Simulation summary

Cu3 K2 P2 Rb1 (R-3m, No. 166)
functional: PBEsol
remark: doubtful
average high-frequency dielectric constant: 7.649
direction-averaged n(0): 2.766

As2 B4 N1 Sb1 (I-42m, No. 121), under 0.5 GPa
functional: EV93
average high-frequency dielectric constant: 10.82
direction-averaged n(0): 3.290

Ag1 Na1 Rb2 Se4 Ti1 (C222, No. 21)
functional: r2SCAN+D3(BJ)-ATM
average high-frequency dielectric constant: 4.254
direction-averaged n(0): 2.062

Cd5 Mg1 Te7 Zn1 (Cm, No. 8), under 3 GPa
functional: PBEsol
remark: doubtful
average high-frequency dielectric constant: 8.195
direction-averaged n(0): 2.863

At1 Ba1 H1 (P4/nmm, No. 129)
functional: PBEsol
average high-frequency dielectric constant: 5.429
direction-averaged n(0): 2.330
extraordinary minus ordinary refractive index: 0.029

Br3 Cl1 Na2 Pd1 (Amm2, No. 38)
functional: r2SCAN
remark: doubtful
average high-frequency dielectric constant: 3.330
direction-averaged n(0): 1.825

Cs3 Mo1 Na1 O8 W1 (P3m1, No. 156)
functional: PBEsol
average high-frequency dielectric constant: 2.901
direction-averaged n(0): 1.703
extraordinary minus ordinary refractive index: 0.040

Cs1 Fr1 H4 Pt2 Rb2 (Amm2, No. 38)
functional: PBEsol
average high-frequency dielectric constant: 5.215
direction-averaged n(0): 2.284